Crystal, Symmetry, Case, Theory, Remark, Result
MnS2, R-3m, "+3.6% equibiaxial strain in (0001), other strain components zero", rVV10, -, lowest zone-center optical phonon frequency (negative if imaginary) 236.4 cm⁻¹
Ga4CO4, I-4, -, SevenNet-l3i5+D3(BJ) (machine-learned potential), -, lowest zone-center optical phonon frequency (negative if imaginary) 141.8 cm⁻¹
TlFeB2O6, R-3, using the InFeB2O6 cell parameters, mTASK, -, maximum local spin moment 4.355 μ_B
CaAuZn2Si, I4mm, -2.4% axial strain in the [100] direction, DFT (PBEsol), -, volume per atom 18.1 Å3/atom
Mg3SSe2, Immm, -, DFT (PBEsol), -, volume per atom 19.2 Å3/atom
Ca4N2HI, R-3m, -, PET-MAD-S 1.6+D3(BJ) (machine-learned potential), -, bulk modulus B 53 GPa
CrAu4, C2/m, +3% biaxial strain in the (001) plane, HISS, -, volume per atom 17.7 Å3/atom
NiCuSb2, P-3m1, biaxially strained by -2% in the (11-20) plane, CHGNet 0.3.0 (machine-learned potential), without LO-TO splitting, maximum zone-center phonon frequency (no LO-TO splitting) 176 cm⁻¹
cubic perovskite CsYbCl3, -, -, r2SCAN meta-GGA, doubtful, mean high-frequency relative permittivity 3.116; orientationally averaged refractive index in the long-wavelength limit 1.765
MgZrSe2, P6_3/mmc, -, r2SCAN meta-GGA, -, lattice parameter along the a axis 3.737 Å; cell length c 13.38 Å; calculated density 5.611 g/cm3; mean nearest-neighbor separation 2.711 Å
BaNbNiAs2, I-4m2, -, r2SCAN meta-GGA, -, bulk resistivity at room temperature 126.7 μΩ cm
Mg6TeS5, Pm, -, vdW-DF-cx, -, E_form -1.42 eV/atom